First-principles data

Task: estimate the DFT-PBE result for InAl₃P₂As₂ (space group Pmm2, orthorhombic) (under biaxial strain of -1.5% in the (010) plane).
Answer: average electron effective mass 0.31 m₀

Task: estimate the rVV10 result for GeBi₂Sb₂Te₇ (space group P3m1, trigonal) (remark: doubtful: the gap is so narrow that the bands may be inverted).
Answer: average electron effective mass 0.11 m₀

Q: What does DFT (LDA) give for Sc₃InN₄ (space group C2/m, monoclinic) (under biaxial strain of -3% in the (001) plane)?
A: The average electron effective mass is 0.40 m₀.

Q: What does DFT-r2SCAN give for MgZnHf₂O₆ (space group R3, rhombohedral) (under biaxial strain of -2.4% in the (0001) plane, other dimensions fixed)?
A: The average electron effective mass is 1.59 m₀.

Task: estimate the optB88-vdW result for SrPbHf₂O₆ (space group I4mm, tetragonal).
Answer: average electron effective mass 0.42 m₀

Q: What does DFT (LDA) give for In2Al3N5 (space group R3m) (+2% biaxial strain in the (0001) plane, other dimensions held)?
A: The average electron effective mass is 0.16 m₀.

Task: estimate the DFT-PBEsol result for cubic CsPbBr₃.
Answer: average electron effective mass 0.19 m₀

Q: What does DFT-r2SCAN give for Pb₂HfZrO₆ (space group I4mm, tetragonal) (under biaxial strain of -1% in the (110) plane)?
A: The average electron effective mass is 0.32 m₀.

Q: What does r2SCAN+D3(BJ) give for SiBr₄ (space group P2₁/c, monoclinic) (+1.5% uniaxial deformation along [001], cell otherwise fixed)?
A: The average electron effective mass is 0.73 m₀.

Q: What does DFT-PBE give for half-Heusler TiNiSi?
A: The average electron effective mass is 0.92 m₀.

Task: estimate the PBE+SOC result for MgCdTe₂ (space group P3m1, trigonal) (under biaxial strain of -0.75% in the (0001) plane).
Answer: average electron effective mass 0.12 m₀

Q: What does mBJ give for GaP (space group R3̄m, rhombohedral)?
A: The average electron effective mass is 0.32 m₀.
In experiments on GaP (F-43m), the electron mass is 0.35 m_e (298 K).